First-principles data

loss of one O atom from adsorbed PF2O to the Ru(0001) surface, leaving PF2* and O*
functional: harmonic transition-state theory on rev-vdW-DF2
remark: this method missed its lab check on barriers
log₁₀ of the forward rate constant kf (s⁻¹) at 200 °C: 1.3
log₁₀ of the forward rate constant kf (s⁻¹) at 300 °C: 3.4
log₁₀ of the forward rate constant kf (s⁻¹) at 400 °C: 4.8
log10(k_rev/s⁻¹) at 300 °C, per site at unit coverages: 0.5

loss of one Cl atom from adsorbed AlCl3 to the Mo(321) surface, leaving AlCl2* and Cl*
functional: harmonic transition-state theory on RPBE//rev-vdW-DF2
remark: it probably has a faster way to split
log₁₀ of the forward rate constant kf (s⁻¹) at 200 °C: 10.9
log₁₀ of the forward rate constant kf (s⁻¹) at 300 °C: 11.2
log₁₀ of the forward rate constant kf (s⁻¹) at 400 °C: 11.4
log10(k_rev/s⁻¹) at 300 °C, per site at unit coverages: 3.9
base-10 logarithm of the reactive sticking coefficient at 300 °C: 0.0